Calculated properties

## ScInN2 (space group P4/mmm), C-for-N substitution (next to 2 In and 4 Sc), 1/16 substitution
PBEsol results
remark: doubtful
net μ_spin per cell: 0.127 μB
maximum local spin moment: 0.025 μB

## Al3Sb2As (space group P3m1), Ge-for-Al substitution (next to 1 As and 3 Sb), 1/12 substitution
r²SCAN+rVV10 results
remark: doubtful: the moment doesn't fit the electron count, so bands are partly filled on this k-mesh
net μ_spin per cell: 0.655 μB
maximum local spin moment: 0.086 μB

## HfTi3O8 (space group Immm), Bi substituting for Ti (site 2 of 2), 1 in 9
r2SCAN results
remark: doubtful
net μ_spin per cell: 0.334 μB
maximum local spin moment: 0.066 μB

## cristobalite-type BPO4, neutral native B interstitial, supercell size: 30 atoms
PBEsol results
net μ_spin per cell: 1 μB
maximum local spin moment: 0.223 μB

## delafossite YCuO2 (space group R-3m), Mg-for-Cu substitution, 1/7 substitution
LDA+U results
net μ_spin per cell: 0.914 μB
maximum local spin moment: 0.234 μB

## ScSbO4 (space group I-4), Cd-for-Sc substitution, 1/8 substitution
PBEsol results
net μ_spin per cell: 1 μB
maximum local spin moment: 0.153 μB

## Cd6SSe5 (space group P3m1), neutral Cd vacancy (site 6 of 6), supercell size: 36 atoms
r2SCAN results
remark: doubtful
net μ_spin per cell: 0.469 μB
maximum local spin moment: 0.061 μB

## ZnSiO3 (space group R32), Ga substituting for Si, 1 in 8
vdW-DF-C09 results
remark: doubtful
net μ_spin per cell: 0.007 μB
maximum local spin moment: 0.001 μB

## HfZrS2Se2 (space group P3m1), Br-for-Se substitution (next to 3 Hf), 1/8 substitution
PBE+D3(BJ) results
remark: doubtful
net μ_spin per cell: 0.157 μB
maximum local spin moment: 0.021 μB

## In5GaP6 (space group P3m1), neutral native Ga interstitial, supercell size: 36 atoms
revPBE results
remark: doubtful
net μ_spin per cell: 0.334 μB
maximum local spin moment: 0.025 μB

## half-Heusler TiPtSn (space group F-43m), V substituting for Ti, 1 in 8
AM05 results
net μ_spin per cell: 1 μB
maximum local spin moment: 1.335 μB

## InGa2AlO6 (space group R3), neutral In vacancy, 40-atom cell
PBEsol results
net μ_spin per cell: 2.999 μB
maximum local spin moment: 0.398 μB

## Mg4ZrTiO8 (space group C2/m), neutral Mg vacancy (6-fold site), supercell size: 28 atoms
PBEsol results
net μ_spin per cell: 2 μB
maximum local spin moment: 0.440 μB

## LaYH6O6 (space group P-6), neutral H vacancy (site 2 of 2), 28-atom cell
PBE results
net μ_spin per cell: 1 μB
maximum local spin moment: 0.794 μB

## Al2SeS (space group P-6m2), P substituting for Se, 1 in 18
LDA results
net μ_spin per cell: 0.964 μB
maximum local spin moment: 0.119 μB

## MnO (space group R-3m), neutral Li interstitial, supercell size: 28 atoms
LAK results
remark: doubtful: the moment doesn't fit the electron count, so bands are partly filled on this k-mesh
net μ_spin per cell: 0.766 μB
maximum local spin moment: 4.427 μB

## In4Al4As3Sb5 (space group Cm), neutral In on the Sb site (site 3 of 5), supercell size: 48 atoms
PBEsol results
remark: doubtful: the moment doesn't fit the electron count, so bands are partly filled on this k-mesh
net μ_spin per cell: 1.042 μB
maximum local spin moment: 0.075 μB

## Bi2TeSe (space group P3m1), Cl-for-Te substitution (site 3 of 3), 1/9 substitution
r²SCAN+D4 results
remark: doubtful
net μ_spin per cell: 0.002 μB
maximum local spin moment: 0.000 μB

## CuPt-type InGaAs2, neutral In vacancy, supercell size: 28 atoms
PBEsol results
remark: doubtful
net μ_spin per cell: 0.171 μB
maximum local spin moment: 0.030 μB

## CsLiSO4 (space group P6_3), neutral S vacancy, supercell size: 28 atoms
PBEsol results
net μ_spin per cell: 6 μB
maximum local spin moment: 0.932 μB

## InAl2As3 (space group P3m1), Sn-for-Al substitution (site 1 of 2), -1% (0001) biaxial strain ({111} of the parent cubic lattice), 1 out of 8 replaced
PBEsol results
remark: doubtful
net μ_spin per cell: 0.196 μB
maximum local spin moment: 0.023 μB

## cubic Li2S, neutral H interstitial, supercell size: 48 atoms
rSCAN results
net μ_spin per cell: 1 μB

## defect chalcopyrite CdGa2Te4 (space group I-4), neutral Cd vacancy, 35-atom cell
RPBE results
remark: doubtful
net μ_spin per cell: 0.000 μB

## NaLiS2 (space group P3m1), neutral Li vacancy (site 2 of 4), supercell size: 48 atoms
PBE results
remark: doubtful: the moment doesn't fit the electron count, so bands are partly filled on this k-mesh
net μ_spin per cell: 0.802 μB
maximum local spin moment: 0.049 μB